Calculations on RbLiSnSe₂ (C2/m, No. 12) with r2SCAN+rVV10 yield a number of electrons in occupied 4p states per Rb atom of 6.0, a centre of gravity of the occupied Rb 4p states with respect to the top of the valence band of -11.15 eV, a number of electrons in occupied 5s states per Sn atom of 1.7, a centre of gravity of the occupied Sn 5s states with respect to the top of the valence band of -5.82 eV, a number of electrons in occupied 5p states per Sn atom of 2.1 and a number of electrons in occupied 4p states per Se atom of 4.9. Calculations on La3Ni2B2N3 (I4/mmm) with r2SCAN yield a ρλ along the worst axis of 39.1 ×10⁻¹⁶ Ω m². With r2SCAN, we obtain for FrIn(SeO₄)₂ (P-3, No. 147) an effective mass of electrons in the (001) plane of 0.52 m_0 and an electron effective mass m_e* along the c direction of 0.81 m_0. Calculations on Ba₂SbTe₅ (I4mm, No. 107) with r2SCAN+rVV10 yield a D(E_F) with spin-orbit interaction of 0.26 per eV per atom. Calculations on SrLaAuS₃ (Cmcm, No. 63) with r2SCAN yield a size of the La NMR quadrupolar coupling C_Q of 13.2 MHz and a highest La NQR frequency of 2.67 MHz. With r2SCAN+rVV10, we obtain for NaNpCl₆ (C2/m, No. 12) a formation enthalpy of -1.9 eV atom⁻¹. Calculations on Hf₄Se (I-42d, No. 122) with r2SCAN yield a minimum hafnium–selenium bond distance d_min of 2.69 Å. With r2SCAN, we obtain for Pd2CuSn (Fm-3m) an unscreened Drude plasma frequency ħω_p of 7.78 eV, an energy of the lowest-lying plasmon of 12.68 eV, a plasmonic figure of merit −ε′/ε″ at 633 nm of 0.83, a solar absorptivity of the opaque material of 28 %, a VLT (10 nm film) of 51 % and an average interband dielectric loss factor ε″ over the 800–2500 nm band of 3.7. Calculations on Sc₂Cu₂Zn (Immm, No. 71) with r2SCAN yield an unscreened Drude plasma frequency ħω_p of 4.13 eV, a lowest bare plasma energy over all polarisations of 3.91 eV, an energy of the lowest-lying plasmon of 13.19 eV, a plasmonic figure of merit −ε′/ε″ at 633 nm of 0.78, a solar absorptivity of the opaque material of 35 % and a VLT (10 nm film) of 38 %. Calculations on BaCu₃Zn₂ (P6/mmm, No. 191) with r2SCAN yield a formation enthalpy of -0.1 eV atom⁻¹. Calculations on lead diselenide (I4/mcm, No. 140) with r2SCAN+rVV10 yield a Bader partial charge averaged over Pb sites of 0.97 e and a Bader partial charge averaged over Se sites of -0.49 e. With r2SCAN, we obtain for YMgIn (P6₃/mmc, No. 194) a volume per atom of 25 Å3/atom. Calculations on Ba₂Pd₆SbTe (C2/m, No. 12) with r2SCAN yield a volume per atom of 24 Å3/atom. With r2SCAN, we obtain for Sr₃Mg₂P₄ (C2/m, No. 12) a volume per atom of 25 Å3/atom. Calculations on Ce4AmO9 (Imm2) with r2SCAN+U yield a minimum cerium–oxygen bond distance d_min of 2.26 Å and a minimum americium–oxygen bond distance d_min of 2.32 Å. Calculations on Ba2SrBiO6 (P-31c) with r2SCAN yield a Bader partial charge averaged over Ba sites of 1.59 e, a Bader partial charge averaged over Sr sites of 1.63 e, a Bader partial charge averaged over Bi sites of 2.55 e and a Bader partial charge averaged over O sites of -1.23 e. With r2SCAN, we obtain for SrNi₂Al₃ (Cmcm, No. 63) a L* (CIELAB colour) of 74, an a* of 1, a b* value of 1 and a chroma C* of 1. With r2SCAN, we obtain for AgGa₃Al₃ (P-1, No. 2) a N_4d(E_F) of Ag in states/(eV·Ag atom) of 0.078, a N_4s(E_F) of Ga in states/(eV·Ga atom) of 0.13, a N_4p(E_F) of Ga in states/(eV·Ga atom) of 0.23 and a N_3p(E_F) of Al in states/(eV·Al atom) of 0.23. Calculations on MnGaSi (I4/mmm, No. 139) with r2SCAN yield a N_3d(E_F) of Mn in states/(eV·Mn atom) of 0.85, a N_4s(E_F) of Ga in states/(eV·Ga atom) of 0.028, a N_4p(E_F) of Ga in states/(eV·Ga atom) of 0.25 and a N_3p(E_F) of Si in states/(eV·Si atom) of 0.052. With r2SCAN+rVV10, we obtain for Ba₂Sc₂Ge₂O (I4/mmm, No. 139) an interband ε_2 at 0.5 eV of 17, an interband ε_2 at 0.75 eV of 19, an interband ε_2 at 1 eV of 14, an interband ε_2 at 1.25 eV of 12, an interband ε_2 at 1.5 eV of 13 and an interband ε_2 at 2 eV of 9.8. Calculations on YAu₂Si (Cmcm, No. 63) with r2SCAN yield an average interband dielectric loss factor ε″ over the 800–2500 nm band of 20. Calculations on HoCo2Ge2 (I4/mmm) with r2SCAN yield a formation enthalpy of -0.6 eV atom⁻¹. With r2SCAN+SOC, we obtain for K₂ZnSn₂Se₆ (P4/ncc, No. 130) a valence-band spin splitting Δ_v of 0.00 meV, a spin-splitting parameter α of the valence band of 0.00 eV Å, a conduction-band spin splitting of 0.00 meV and a conduction-band spin-splitting constant α of 0.00 eV Å. Calculations on FeNi₅Pt₂ (I4/mmm, No. 139) with r2SCAN yield a plasma frequency of 5.73 eV, an RMS Fermi velocity of 4.39 ×10⁵ m/s, a product of electrical resistivity ρ and carrier mean free path λ of 8.66 ×10⁻¹⁶ Ω m², a lowest Drude plasma frequency of 5.03 eV, a max. plasma freq. of 6.05 eV and a ρ_0λ along the best axis of 7.43 ×10⁻¹⁶ Ω m².